When an O atom (bonded to 2 Ga and 1 Zn; 3.06 Å from the defect) at interstitial H (charge -1; as a hydroxyl; nearest metals Zn at 2.4 Å, In at 2.7 Å, Zn at 2.8 Å, In at 2.9 Å and In at 2.9 Å) in low-density non-crystalline InGaZnO4 (mass density 5.24 g/cm³) is calculated with LAK on r2SCAN geometries (remark: such values missed their lab check; a learned potential made the glass; it may ionize in a larger cell; metals trap two of the electrons, and in HSE06 such forms are almost never as stable as charge +1; the sign means little, as η is near 1), the ¹⁷O quadrupole coupling constant (C_Q) is 5.32 MHz.